DFT results

Crystal & System & Functional & Remark & Mixing energy relative to isostructural Ga2TeSe and Ga2SSe sheets [meV per atom] \\
\hline
Ga6S2Se3Te & isolated sheet & r2SCAN & doubtful: it includes the strain energy of another functional's geometry & -9.919 \\
Ga6Te2SSe3 & sheet & PET-MAD-S 1.6 (machine-learned potential) & doubtful: the cell and its end members may not have kept one structure & -7.626 \\